First-principles data

r2SCAN+SOC predicts that iridium-site rhodium (Rh$_\text{Ir}$) in CaIrO$_{3}$ (P6$_{3}$22) (1-in-6 replacement) has a ΔE$_{sub}$ of -0.41 eV.
r2SCAN+D3(BJ)-ATM predicts that aluminum-site germanium (Ge$_\text{Al}$) (site 3 of 3) in Ca$_{2}$MgAu$_{3}$Al$_{4}$ (C222) (1-in-12 replacement) has a ΔE$_{sub}$ of -0.43 eV.
HSE06 gives phosphorus-site arsenic (As$_\text{P}$) (site 1 of 4) in HgGa$_{4}$P$_{4}$Se (Cm) (1-in-12 replacement) a ΔE$_{sub}$ of 0.05 eV.
LDA gives zirconium-site tantalum (Ta$_\text{Zr}$) in CdI2-type ZrTe$_{2}$ (1-in-9 replacement) (remark: doubtful: it includes the strain energy of another functional's geometry) a ΔE$_{sub}$ of 1.76 eV.
TM predicts that Sc substituting for Co in Co2ZrSi2 (I4/mmm) (1 in 10) (remark: doubtful: it includes the strain energy of another functional's geometry) has a ΔE$_{sub}$ of 2.24 eV.
HSE06 predicts that arsenic-site selenium (Se$_\text{As}$) (next to 1 Ca, 3 Y and 2 Zr) in CaY$_{2}$ZrAs$_{4}$ (P2/m) (1-in-16 replacement) (remark: doubtful: it includes the strain energy of another functional's geometry) has a ΔE$_{sub}$ of -1.08 eV.
MACE-MPA-0 (machine-learned potential) predicts that magnesium-site tellurium (Te$_\text{Mg}$) in rock-salt MgSe (1-in-27 replacement) has a ΔE$_{sub}$ of 4.46 eV.
HSE06 gives germanium-site antimony (Sb$_\text{Ge}$) in Mg$_{3}$IrGa$_{3}$Ge$_{2}$ (P31m) (1-in-6 replacement) (remark: doubtful: it includes the strain energy of another functional's geometry) a ΔE$_{sub}$ of -0.17 eV.